Simulation summary

aqueous deprotonation reaction [NbO(OH)2(H2O)3]⁺ → [NbO(OH)3(H2O)2] + H⁺ by ωB97M-V/SMD//B3LYP-D4 with 12 explicit outer waters plus a DLPNO-CCSD(T) correction found without them (remark: the same calculation in ωB97M-V/SMD missed its lab check; the method's mean absolute error on like measurements is 1.9 log units) -> −log K_a at 25 °C 4.2